Computed values

With HSE06 on r2SCAN+rVV10 geometries, we obtain for the 180° domain boundary on (11-20) in wurtzite ZnO (armchair IDB, -4% biaxial strain in the c-plane) (remark: not checked against measurements) a domain wall formation energy per unit area of 207 mJ/m² and an activation energy per unit area for moving the entire domain wall one step of 209.4 mJ/m².

With r2SCAN+rVV10, we obtain for an (110)-oriented 180° domain boundary in polar orthorhombic ZrO2, space group Pca2_1 (a twin that exchanges a and b, by the operation (b,-a,-c)) (remark: not checked against measurements; the cell's two walls differ) a domain wall formation energy per unit area of 511.5 mJ/m², an Em of the whole wall for one step, with O retained in its cation tetrahedron of 43.4 mJ/m² and a field needed for barrier-free propagation of the wall as a whole at T = 0 K (oxygen stays in the same cation tetrahedron) of 4.6 MV/cm.

Calculations on the 180° domain boundary on (21-30) in wurtzite BN (IDB* structure, kink-kink separation 2.5 cells, kink-mediated wall motion using the existing kinks, ε_biax = -2% (⊥ polar axis)) with HSE06 on r2SCAN+rVV10 geometries (remark: not checked against measurements) yield a domain wall formation energy per unit area of 1020.6 mJ/m² and an activation energy per unit area for moving the entire domain wall one step of 691.3 mJ/m².

Calculations on an (100)-oriented 180° domain boundary in polar orthorhombic HfO2, space group Pca2_1 (tetragonal pattern kept, polar layers shifted by half a cell, -3% biaxial strain perpendicular to the polar axis) with GGA-PBEsol (remark: not checked against measurements) yield a domain wall formation energy per unit area of 593.3 mJ/m², an Em of the whole wall for one step, with O retained in its cation tetrahedron of 17.5 mJ/m² and a change of P across the DW, with O remaining inside its cation tetrahedron of 127.2 μC/cm2.

With LDA on r2SCAN+rVV10 geometries, we obtain for an (100)-oriented 180° domain boundary in polar orthorhombic Hf0.75Zr0.25O2, space group Pca2_1 (with the tetragonal pattern kept and the polar layers shifted by half a cell, cations ordered with one Zr in each 12-atom cell) (remark: not checked against measurements) a domain wall formation energy per unit area of 496 mJ/m² and an Em of the whole wall for one step, with O retained in its cation tetrahedron of 17.7 mJ/m².

Calculations on the 180° domain wall on (11-20) in wurtzite GaN (the armchair inversion boundary, at -2% biaxial strain across the polar axis) with LDA on r2SCAN+rVV10 geometries (remark: not checked against measurements) yield a domain wall formation energy per unit area of 459 mJ/m² and an activation energy per unit area for moving the entire domain wall one step of 382.9 mJ/m².

Calculations on the 180° domain boundary on (31-40) in wurtzite AlN (IDB* structure, kink-kink separation 3.5 cells, kink-mediated wall motion using the existing kinks, ε_biax = +5% (⊥ polar axis)) with r2SCAN+rVV10 (remark: not checked against measurements) yield a domain wall formation energy per unit area of 217.1 mJ/m², an activation energy per unit area for moving the entire domain wall one step of 82.2 mJ/m², a critical electric field for barrier-free rigid-wall translation at 0 K of 17 MV/cm and a polarization jump across the domain wall of 222.1 μC/cm2.

Calculations on an (100)-oriented 180° domain boundary in polar orthorhombic Hf0.5Zr0.5O2, space group Pca2_1 (with the tetragonal pattern kept and the polar layers shifted by half a cell, cations ordered in planes that alternate along a) with LDA on r2SCAN+rVV10 geometries (remark: not checked against measurements) yield a domain wall formation energy per unit area of 478.4 mJ/m² and an Em of the whole wall for one step, with O retained in its cation tetrahedron of 11.5 mJ/m².

Calculations on the 180° (11-20) wall in R3c-structured LiTaO3 (Y wall, (0001) biaxial strain ε = +2%) with LDA on r2SCAN+rVV10 geometries (remark: not checked against measurements) yield a domain wall formation energy per unit area of 53.5 mJ/m² and an activation energy per unit area for moving the entire domain wall one step of 17.1 mJ/m².

Calculations on the 180° domain wall on (11-20) in wurtzite ZnS (the armchair inversion boundary) with r²SCAN (remark: not checked against measurements) yield a domain wall formation energy per unit area of 181.8 mJ/m², an activation energy per unit area for moving the entire domain wall one step of 132.0 mJ/m² and a polarization jump across the domain wall of 127.2 μC/cm2.